DFT results

DFT (PBEsol) predicts that tetragonal NaMnSb₂ (space group P4/nmm) has a volume per atom of 24.7 Å^3/atom. r2SCAN+D3(BJ) gives monoclinic Si₆H₁₄O₅ (space group C2) (pressure: 3 GPa) a ρ of 1.736 g/cm³, an avg. NN distance rNN of 1.260 angstrom and a mean first-shell distance at the Si site of 1.482 angstrom. r2SCAN meta-GGA predicts that Ba5Ga5Sn (space group P-6m2) (-2.4% biaxial strain in the (0001) plane) has a mean density of states in a window of roughly ±0.4 eV centred on EF of 0.394 states/eV per atom, a strain energy Es of 7.032 meV/atom and an average in-plane normal stress (+ tensile, − compressive) of -1.270 GPa. rev-vdW-DF2 gives As2Ga2S3Te3 (space group R3m) (+1% biaxial strain in the (0001) plane, other dimensions held) (remark: doubtful: the average over energy may be far from the value at the Fermi level itself, and can even change the other way) a mean density of states in a window of roughly ±0.2 eV centred on EF of 0.169 states/eV per atom.